Crystal  Case  Functional  Remark  Result
CH3CH2CH3 adsorbed on the Al/Co termination of CoAl(110)  -  rev-vdW-DF2  -  C-C bond length within the adsorbate 1.52 Å
CH3CH2CH3 adspecies on the Si termination of NbSi2(10-12)  -  rev-vdW-DF2  -  C-C bond length within the adsorbate 1.53 Å
Al(N(CH3)2)(Me-amd) adsorbed on Al/Ir-terminated IrAl(110)  Me-amd: N,N'-dimethylacetamidinate  rev-vdW-DF2  -  C-C bond length within the adsorbate 1.49 Å
cyclo[CH2CH2CH2CH2CH2CH2] adsorbed on Mo(111)  -  rev-vdW-DF2  -  C-C bond length within the adsorbate 1.53 Å
Al(Me-amd)(CH3)2 adsorbed on Rh(111)  Me-amd: N,N'-dimethylacetamidinate  rev-vdW-DF2  some starts fell apart, so it may be short-lived  C-C bond length within the adsorbate 1.50 Å
CH3CH2CH3 adsorbed on Ir(211)  -  rev-vdW-DF2  -  C-C bond length within the adsorbate 1.52 Å; C-H bond length within the adsorbate 1.14 Å
Al(Me-amd)I adsorbed on Al/Rh-terminated RhAl(110)  Me-amd: N,N'-dimethylacetamidinate  rev-vdW-DF2  a pose with a barely broken bond is lower; some starts fell apart, so it may be short-lived  C-C bond length within the adsorbate 1.49 Å; Al-I bond length within the adsorbate 2.88 Å
Ni(CH3N(CH3)CH2CHN(CH3)CH3) adspecies on (110)-oriented NiAl ending in a mixed Al/Ni layer  -  rev-vdW-DF2  -  C-C bond length within the adsorbate 1.51 Å
C6H6* on Si-terminated C54-TiSi2(111) precovered with 17.6 Si*/nm²  simulation cell of 1.82 nm² in the surface plane  rev-vdW-DF2  the layer is metastable  C-C bond length within the adsorbate 1.40 Å
Co(tmeda)(C2H5)Cl adsorbed on Co(0001)  tmeda: tetramethylethylenediamine  rev-vdW-DF2  some starts fell apart, so it may be short-lived  C-C bond length within the adsorbate 1.53 Å; Co-N bond length within the adsorbate 2.24 Å; longest C-N bond length within the adsorbate 1.49 Å; Co-Cl bond length within the adsorbate 2.44 Å
Al(N(CH3)2)2(Me-amd) adsorbed on Al-terminated θ-CuAl2(001)  Me-amd: N,N'-dimethylacetamidinate  rev-vdW-DF2  -  C-C bond length within the adsorbate 1.53 Å
Ti(C2H5)F3 adspecies on the Al termination of Al3Ti(110)  -  rev-vdW-DF2  -  C-C bond length within the adsorbate 1.54 Å; longest Ti-F bond length within the adsorbate 2.02 Å
C6H6 adsorbed on the N/Ti termination of TiN(100)  -  rev-vdW-DF2  -  C-C bond length within the adsorbate 1.40 Å